Simulation summary

formula & space group & case & theory & remark & result \\
\hline
tetragonal La$_2$Pd$_4$As$_3$Te & No. 115 & - & PET-OMAD-S (machine-learned potential) & doubtful: it relaxed to a cell whose proportions differ from the given one's by over 8% & bulk modulus B 108 GPa \\
trigonal AgZnIn & No. 156 & - & LDA & - & DOS within ~0.4 eV of E$_F$ 0.339 states/eV per atom \\
rhombohedral Ag$_3$Cu & No. 166 & - & PBEsol & - & bulk modulus B 127 GPa \\
B19 TiPd & No. 51 & (100)-oriented surface, 11.3 Å film & HSE06 & - & calculated band-gap energy 0.0 eV \\
monoclinic La$_8$CoCu$_2$ & No. 12 & substitutional nickel impurity at the copper site, 1 in 6 & HSE06 & - & DOS within ~0.4 eV of E$_F$ 0.889 states/eV per atom \\
half-Heusler ScRhTe & - & - & HISS & - & calculated width of the largest electronic gap close to E$_F$ 1.204 eV; calculated energy separation between the highest filled and lowest empty states 1.204 eV \\
ZrTe2 & Cmc21 & - & rVV10 & - & volume per atom 32 Å^3/atom \\
trigonal ZrMoN$_2$ & No. 157 & (10-10)-oriented surface, 6.0 Å film & r²SCAN & - & vacuum work function 3.4 eV \\
orthorhombic MgZr$_3$Pt$_2$PdAl$_2$ & No. 38 & (010)-oriented surface, 18.6 Å film & BEEF-vdW & - & vacuum work function 4.1 eV \\
tetragonal SrTiPt$_2$Al & No. 119 & substitutional germanium impurity at the aluminum site, 1 in 5 & PET-MAD-S 1.6 (machine-learned potential) & - & ΔE$_{sub}$ 0.4 eV \\
monoclinic NbV$_2$Ga$_2$ & No. 12 & - & r²SCAN & - & minimum nearest-neighbour distance 2.636 Å \\
orthorhombic CN & No. 58 & (010)-oriented surface, 7.9 Å film & TASK & doubtful & vacuum work function 4.0 eV \\
orthorhombic NiSiSe & No. 29 & (010)-oriented surface, 11.4 Å film & r2SCAN+rVV10 & - & γ$_{surf}$ 0.8 J/m² \\
monoclinic Cd$_4$Hg$_3$ZnS$_8$ & No. 6 & neutral missing mercury atom (site 1 of 3), 32-atom cell, from the pure elements & LDA & doubtful: it includes the strain energy of another functional's geometry & formation energy 3.0 eV \\
orthorhombic Ba$_3$Os$_2$RuRh$_3$P$_6$ & No. 22 & - & r²SCAN & - & DOS within ~0.4 eV of E$_F$ 0.355 states/eV per atom; energy relative to the composition-weighted average of BaRuRhP$_2$ and BaOsRhP$_2$ in their I-4m2 forms -1.791 meV/atom \\
BaCuZn2 & R-3m & (11-20) surface, 4.3 Å film & PBEsol & - & γ$_{surf}$ 0.8 J/m² \\